| crystal | space group | case | method | remark | result |
|---|---|---|---|---|---|
| N1 Pt2 V1 | R3m | - | r2SCAN | - | net magnetic moment μ 0.0 Bohr magnetons per atom |
| Li2 S2 V1 | P-3m1 | - | r²SCAN+rVV10 | - | largest atomic magnetic moment 2.42 μ_B; saturation magnetization 0.00 T; energy advantage of parallel spin alignment over the best alternative arrangement -38 meV per magnetic atom |
| TiRu4Ga5 | P-3m1 | (0001) surface | r2SCAN | - | surface energy γ 1.4 J m-2 |
| Ti3O5(OH)2 | Cm | - | HSE06 | - | ΔEf -2.6 eV atom⁻¹ |
| WNiP2 | P63/mmc | (10-14) surface, slab: large | BEEF-vdW, on RPBE's structures | - | C adsorption energy (BEEF-vdW) 1.52 eV; O adsorption energy (BEEF-vdW) -0.87 eV; difference in adsorption energies ΔE_ads(C) − ΔE_ads(O) at the BEEF-vdW level 2.39 eV |
| As1 B2 P1 | I-42d | - | HSE06 | - | calculated minimum direct band gap 2.05 eV; calculated band gap including spin-orbit coupling 1.82 eV |
| C8 Sc3 V6 | R-3c | - | r2SCAN | the magnetic order is undecided | net magnetic moment μ 0.0 Bohr magnetons per atom |
| Fe3 Zn1 | Fm-3m | - | r2SCAN | - | shear modulus of elasticity 52 GPa; Young's modulus 142 GPa |
| N3 Nb2 Sn2 Ti2 | P-3m1 | - | r2SCAN | - | ΔEf -1.1 eV atom⁻¹ |
| NaSr3CrRu2ReO16 | P-4m2 | - | r2SCAN | - | B0 54 GPa |
| Co4 P3 Si1(011) surface | Pm | - | r2SCAN | - | molecular H2 adsorption energy (DFT, r2SCAN) -0.07 eV |
| Ce12 Cs1 O24 | P2/m | - | r2SCAN | the magnetic order is undecided | largest atomic magnetic moment 0.35 μ_B; saturation magnetization 0.02 T; magnitude of the spin polarization at the Fermi level 82 %; energy advantage of parallel spin alignment over the best alternative arrangement 0.0 meV per magnetic atom |
| B1 La1 N2 | R-3c | - | r²SCAN+rVV10 | - | calculated density 5.72 g cm⁻³; energy above the lowest-energy combination of other phases 19 meV/atom; E_coh 6.63 eV atom⁻¹ |
| AcAsS | P21/m | (001) surface | r2SCAN | - | valence band maximum below the vacuum level 4.9 eV |
| P4 Pd1 Se8 Zr8 | R3m | - | r2SCAN | - | shear modulus of elasticity 30 GPa; Young's modulus 77 GPa |
| ScMnCo | Imma | (013) surface | r2SCAN | - | vacuum work function 3.7 eV |